Simulation summary

At the DFT (PBEsol) level, BaCl2O2Zr (P4mm) (at 16 GPa) (remark: doubtful) shows a hole mass (harmonic mean over directions) of 1.439 m_e.
According to DFT (PBEsol), HfSiO4 (Cmmm) (+4.5% shear strain between [010] and [100]) has a hole mass (harmonic mean over directions) of 1.852 m_e, an energy relative to the unstrained cell of 4.401 meV/atom and a shear stress of 3.113 GPa.
At the DFT (PBE) level, Rb2WO4 (Fd-3m) shows a hole mass (harmonic mean over directions) of 3.356 m_e.
At the DFT (PBE) level, Al2GeO7Si (Cm) (remark: doubtful) shows a hole mass (harmonic mean over directions) of 1.944 m_e.
According to PBE+D3(BJ), cotunnite-type calcium hydride (-1.6% biaxial strain in the (010) plane) (remark: doubtful) has a hole mass (harmonic mean over directions) of 2.599 m_e.
At the WC level, Ag2TaNbO6 (R-3) shows a hole mass (harmonic mean over directions) of 1.869 m_e.
At the GFN1-xTB (tight binding) level, B3N2P (Cm) (+2.4% uniaxial strain along [010]) shows a hole mass (harmonic mean over directions) of 0.707 m_e, an energy relative to the unstrained cell of 7.453 meV/atom and a uniaxial stress, positive in tension of 12.41 GPa.
According to DFT (PBEsol), zinc metasilicate (C2/m) (-2.25% uniaxial strain along [010]) (remark: doubtful) has a hole mass (harmonic mean over directions) of 1.197 m_e.
According to DFT (PBE), N8PbSi5 (Pm) has a hole mass (harmonic mean over directions) of 1.988 m_e.
At the vdW-DF2 level, Be3CdHgSe5 (Imm2) (+2.4% uniaxial strain along [100], other dimensions held) shows a hole mass (harmonic mean over directions) of 0.315 m_e.
At the DFT (PBE) level, Mg5O6Zn (C2/m) (+2% biaxial strain in the (001) plane) shows a hole mass (harmonic mean over directions) of 1.671 m_e, an energy relative to the unstrained cell of 7.877 meV/atom and a mean in-plane stress, positive in tension of 6.607 GPa.
At the DFT (r2SCAN) level, ordered PbZr0.5Ti0.5O3 (Fm-3m) shows a hole mass (harmonic mean over directions) of 0.466 m_e.
According to DFT (PBEsol), C5Si3Ti2 (R3m) (-1.2% biaxial strain in the (0001) plane) (remark: doubtful) has a hole mass (harmonic mean over directions) of 0.761 m_e.
According to DFT (PBEsol), SiO2 (C2/c) (-1.5% uniaxial strain along [010]) (remark: doubtful) has a hole mass (harmonic mean over directions) of 2.793 m_e.
According to DFT (PBEsol), ScGaP2O8 (P-4) (-1% biaxial strain in the (001) plane) (remark: doubtful) has a hole mass (harmonic mean over directions) of 5.946 m_e.
According to rev-vdW-DF2, Zr2SSe3 (P-3m1) (P-3m1 order with 25% unlike pairs) (remark: doubtful: the gap is so narrow that the bands may be inverted) has a hole mass (harmonic mean over directions) of 0.255 m_e.
According to GFN1-xTB (tight binding), 19H-silicon carbide (P3m1) (+2.25% biaxial strain in the (11-20) plane) has a hole mass (harmonic mean over directions) of 1.117 m_e. As measured, unstrained SiC (α, P63mc) has a hole mass of 1 m_e (weighted average).
According to rSCAN, AlLa2O6Sc (I4/m) has a hole mass (harmonic mean over directions) of 0.990 m_e.
At the mBJ level, Mg2GeSnO6 (R3) shows a hole mass (harmonic mean over directions) of 2.224 m_e.
At the PBE+D3(BJ) level, InGa3Se3S (P3m1) (+1.5% shear strain between [11-20] and [0001]) shows a hole mass (harmonic mean over directions) of 0.206 m_e, an energy relative to the unstrained cell of 0.181 meV/atom and a shear stress of 0.158 GPa.
According to DFT (r2SCAN), O8Si3Zr (Fmm2) (+3% biaxial strain in the (100) plane) (remark: doubtful) has a hole mass (harmonic mean over directions) of 1.786 m_e.
At the DFT (r2SCAN) level, AlNa3P2 (C2/c) (-4.5% biaxial strain in the (001) plane) shows a hole mass (harmonic mean over directions) of 1.380 m_e and a mean in-plane stress, positive in tension of -2.700 GPa.
At the DFT (PBEsol) level, NiO6SbV (Cc) (remark: not the ground state; doubtful: the gap is so narrow that the bands may be inverted) shows a hole mass (harmonic mean over directions) of 3.172 m_e.
At the vdW-DF-C09 level, CdCl2-type nickel chloride shows a hole mass (harmonic mean over directions) of 1.212 m_e and a largest spin moment on one atom of 1.424 μB. In experiments on it, the ordered moment is 2.11 μB (CdCl2 type, for Ni).
According to GLLB-SC, mercury selenide (P3221) has a hole mass (harmonic mean over directions) of 2.998 m_e. When HgSe (zinc blende, F-43m) is measured, the hole mass is 0.78 m_e (single value).
At the rev-vdW-DF2 level, Ge2SbScTe5 (P3m1) shows a hole mass (harmonic mean over directions) of 0.125 m_e.
According to DFT (LDA), ScTaO4 (I-4m2) has a hole mass (harmonic mean over directions) of 1.642 m_e, a shear modulus (Hill average) of 56.48 GPa, a Young's modulus (Hill average) of 154.0 GPa, an elastic constant C11 of 427.9 GPa and an elastic constant C12 of 107.2 GPa.
According to DFT (r2SCAN), ordered Si2.5Ge0.5N4 (Cc) (+2% biaxial strain in the (001) plane, other dimensions held) has a hole mass (harmonic mean over directions) of 1.354 m_e and a mean in-plane stress, positive in tension of 10.44 GPa.
According to DFT (r2SCAN), O6Si2Sn (C2) (remark: doubtful) has a hole mass (harmonic mean over directions) of 2.957 m_e.
According to PBE+D3(BJ), chromium trioxide (Ama2) (+0.8% biaxial strain in the (010) plane) (remark: doubtful) has a hole mass (harmonic mean over directions) of 2.554 m_e.
At the LAK level, Zn6S5Te (P3m1) shows a hole mass (harmonic mean over directions) of 0.333 m_e.
According to revTPSS, ordered Ga0.75Al0.25N (Pm) (-2% biaxial strain in the (001) plane) has a hole mass (harmonic mean over directions) of 0.514 m_e.